Calculated properties

Compound; Case; Functional; Remark; Indium-115 quadrupolar coupling C_Q [MHz]
amorphous InGaZnO4 generated with a cooling rate of 3 K/ps; In atom (bonded to 6 O at 2.09 to 2.40 Å), undefected host, quenched structure no. 4; LAK on r2SCAN geometries; "such values missed their lab check, which had only other elements; a learned potential made the glass"; -236